Simulation summary

With ωB97M-V//ωB97X-D3(BJ), we obtain for dissociative electron ionisation of isolated SnH(SiH3) (products: SnH, SiH3⁺, 2 e⁻) (remark: not checked against measurements) a thermodynamic energy threshold E_thr at 0 K of 10.16 eV.